Computed values

Task: estimate the r2SCAN meta-GGA result for MoPdAu (I4mm).
Answer: molybdenum 4d density of states at the Fermi energy per eV per molybdenum atom 1.14, palladium 4d density of states at the Fermi energy per eV per palladium atom 0.36 and gold 5d density of states at the Fermi energy per eV per gold atom 0.19

Task: estimate the r2SCAN+rVV10 result for Tl$_5$Nb$_2$S$_4$Cl$_9$ (Immm).
Answer: electron effective mass along a 1.1 m₀ and electron effective mass along [010] 1.8 m₀

Task: estimate the r2SCAN+rVV10 result for Cl1 Te2 U1 (Cmcm).
Answer: magnetic moment 0.0 Bohr magnetons per atom

Task: estimate the r2SCAN meta-GGA result for Mg$_2$Ir$_3$Sn (Cmmm).
Answer: absorptive part of the interband relative permittivity at 0.5 eV 31, absorptive part of the interband relative permittivity at 0.75 eV 22, absorptive part of the interband relative permittivity at 1 eV 17, absorptive part of the interband relative permittivity at 1.25 eV 15, absorptive part of the interband relative permittivity at 1.5 eV 18 and absorptive part of the interband relative permittivity at 2 eV 17

Task: estimate the r2SCAN meta-GGA result for Gd$_3$GaO (Pm$\bar{3}$m).
Answer: absorptive part of the interband relative permittivity at 3 eV 10 and absorptive part of the interband relative permittivity at 5 eV 6.5

Q: What does r2SCAN+rVV10 give for CsNaPuBr$_6$ (P$\bar{3}$1c)?
A: The magnitude of the spin contribution to the plutonium magnetic moment in the presence of SOC is 3.80 Bohr magnetons and the net spin moment μ$_S$ from a spin-orbit calculation is 3.86 μB per formula unit.

Q: What does r2SCAN meta-GGA give for MgHf$_3$N (Cmcm)?
A: The mean Bader charge on magnesium atoms is 1.40 e, the mean Bader charge on hafnium atoms is 0.23 e and the mean Bader charge on nitrogen atoms is -2.08 e.

Task: estimate the r2SCAN meta-GGA result for Y$_2$Pd$_6$Sn (P$\bar{3}$m1).
Answer: density of states at the Fermi energy including spin-orbit interaction 0.42 per eV per atom

Q: What does r2SCAN meta-GGA give for Sr$_2$AgGeSi$_2$ (Fmmm)?
A: The silver electric field gradient (V$_{zz}$) is 14.3 ×10²¹ V/m², the EFG asymmetry parameter η at the Ag site is 0.33, the germanium electric field gradient (V$_{zz}$) is 4.81 ×10²¹ V/m², the EFG asymmetry parameter η at the Ge site is 0.54, the magnitude of C$_Q$(Ge) is 22.8 MHz and the highest pure quadrupole resonance frequency of germanium is 3.71 MHz.

Q: What does r2SCAN+rVV10 shifted to the HSE06 gap give for K$_3$La$_2$YSe$_6$ (C2/m)?
A: The static index of refraction (electronic only) is 2.25, the electronic dielectric constant is 5.06, the real part of the complex refractive index at 589 nm is 2.39, the long-wavelength birefringence is 0.125, the birefringence (λ = 589 nm) is 0.167 and the Abbe's number is 11.

Task: estimate the r2SCAN meta-GGA result for Bi$_4$(BO$_3$)$_4$(O$_2$) (P$\bar{1}$).
Answer: opposite-spin valence band edge below the VBM 0.03 eV and spin splitting between the conduction band edges 2.93 eV

Task: estimate the r2SCAN+rVV10 result for CaAgSb (F-43m).
Answer: ΔE$_f$ -0.7 eV/atom

Task: estimate the r2SCAN meta-GGA result for TiCr$_2$Ni$_9$ (P4/mmm).
Answer: mean imaginary part of the interband dielectric function from 800 to 2500 nm 49

Task: estimate the r2SCAN meta-GGA result for Pu$_2$Pt$_4$GaSi$_3$ (P$\bar{4}$m2).
Answer: mean Bader charge on plutonium atoms 1.56 e, mean Bader charge on platinum atoms -1.53 e, mean Bader charge on gallium atoms 0.54 e and mean Bader charge on silicon atoms 0.82 e

Task: estimate the r2SCAN meta-GGA result for Lu$_2$ReB$_6$ (Pbam).
Answer: rhenium electric field gradient (V$_{zz}$) 10.3 ×10²¹ V/m², EFG asymmetry parameter η at the Re site 0.04, magnitude of C$_Q$(Re) 484 MHz and highest pure quadrupole resonance frequency of rhenium 145 MHz

Q: What does r2SCAN meta-GGA give for Li$_3$La$_3$InSi$_2$ (P$\bar{6}$2m)?
A: The color coordinate L* is 78, the CIELAB a* (+ red, − green) is -3, the b* value is -1 and the CIE 1976 a,b chroma is 3.

Task: estimate the r2SCAN meta-GGA result for AsO2 (C2/c).
Answer: average Bader volume of As 9.4 Å^3 and average Bader volume of O 11.0 Å^3

Q: What does r2SCAN meta-GGA give for Ta$_5$RuRh$_4$ (P4/mmm)?
A: The calculated VBM–CBM gap is 0.0 eV.

Task: estimate the r2SCAN meta-GGA result for YCuAuIn (F$\bar{4}$3m).
Answer: plasma frequency 5.39 eV, rms Fermi velocity ⟨v_F²⟩^(1/2) 7.93 ×10⁵ m/s and ρλ 14.0 ×10⁻¹⁶ Ω m²

Q: What does r2SCAN meta-GGA give for Rh$_2$TiSi (I4/mmm)?
A: The mean atomic volume is 14 Å³ per atom.

Task: estimate the r2SCAN meta-GGA result for NaU3O5S3 (P-62m).
Answer: n-type DOS effective mass 3.3 m₀, effective conduction band density of states (300 K) 1.5e+20 per cm³, energy offset of the next same-spin conduction band 0.04 eV, hole mass 11 m₀, hole DOS mass m$_{dh}$ 9.6 m₀ and VB effective density of states at 300 K 7.5e+20 per cm³

Task: estimate the r2SCAN shifted to the HSE06 gap result for Na$_4$Y$_3$ScO$_8$ (R$\bar{3}$m).
Answer: n$_{⊥c}$ (λ = 589 nm) 1.87 and refractive index n in the crystallographic c direction at λ = 589 nm 1.77

Q: What does r2SCAN meta-GGA give for Ra$_3$PaO$_6$ (R$\bar{3}$)?
A: The spontaneous magnetization is 0.053 T and the spin polarisation P(E$_F$) is -100 %.

Task: estimate the r2SCAN shifted to the HSE06 gap result for Sr3CaTa2O9 (P21/c).
Answer: direct-transition absorption onset at α = 1 × 10⁴ cm⁻¹ 5.59 eV, calculated offset of the absorption onset above the band gap 0.21 eV, direct-transition absorption onset at α = 10 × 10⁴ cm⁻¹ 5.79 eV, α at 589 nm (direct transitions only) 0.00 per μm and photovoltaic efficiency limit of a 0.5 μm film from direct optical transitions 0.0 %